First-principles data

Q: What does r2SCAN+U give for BaUNbO6 in P-31c?
A: The ΔE_f is -3.34 eV/atom.

Task: estimate the DFT-r2SCAN result for RhPt₁₂In₃ in P4/mmm.
Answer: ΔE_f -0.32 eV/atom

Q: What does DFT-r2SCAN give for RbV₂IO₈ in C2/m?
A: The ΔE_f is -1.80 eV/atom.

Q: What does DFT-r2SCAN give for RhAl₆Si₂ in P6̄2m?
A: The ΔE_f is -0.25 eV/atom.

Task: estimate the DFT-r2SCAN result for Sr₂Ag₅Al₃ in Ibam.
Answer: ΔE_f -0.23 eV/atom

Task: estimate the DFT-r2SCAN result for TmAgGe in P6̄2m.
Answer: ΔE_f -0.70 eV/atom

Q: What does r2SCAN+rVV10 give for VTe₄I in P1̄?
A: The ΔE_f is -0.25 eV/atom.

Q: What does DFT-r2SCAN give for Pd₈SnAs₂ in P1̄?
A: The ΔE_f is -0.42 eV/atom.

Task: estimate the DFT-r2SCAN result for LaPtAuSi₂ in P4/nmm.
Answer: ΔE_f -1.00 eV/atom

Q: What does DFT-r2SCAN give for Ti3Ta3Ir2 in R32?
A: The ΔE_f is -0.59 eV/atom.

Q: What does r2SCAN+U give for Fr₂PuO₂Br₄ in P2₁/c?
A: The ΔE_f is -2.02 eV/atom.

Q: What does DFT-r2SCAN give for La₂Zn₂Al in C2/m?
A: The ΔE_f is -0.40 eV/atom.